DFT results

## YPd2Ge2 (I4/mmm), uniaxial ε_[100] = +1%, ε⊥ = 0
DFT-PBEsol results
D(E) averaged from about 0.2 eV below to about 0.2 eV above EF: 0.521 states/eV per atom
strain energy per atom: 0.926 meV/atom
stress along the uniaxial loading direction (positive for tension): 1.676 GPa

## InSbSSe2 (P3m1), shear strain of +3% between the [11-20] and [1-100] directions
rVV10 results
minimum optical phonon frequency ω_min at the Γ point (imaginary modes negative): 31.38 cm^-1

## NbRu2RhAl2 (P4mm)
DFT-r2SCAN results
average volume per atom: 14 Å³/atom

## CaAuH3 (R3m)
RPA@r2SCAN results
heat of formation: -0.2 eV/atom